Simulation summary

PBEsol ΔSCF on r2SCAN+rVV10 geometries run on clean (110) surface of molybdenum, surface Mo atom (bonded to 10 Mo, and to W of the adsorbate; level with the adsorbate-free surface's top heavy atom) beside the adsorbed product of the step WF5* → WF4* + F* (earlier: WF6 dissociates at its bond to F), coverage 0.89 per nm² (remark: its lab check passed, but had no case like this; the product may have lower forms) finished: Mo 3d5/2 binding energy (referenced to the Fermi level, calibrated to one measured line) = 227.57 eV, Mo 3d5/2 chemical shift referenced to the substrate's own Mo 3d5/2 line = -0.32 eV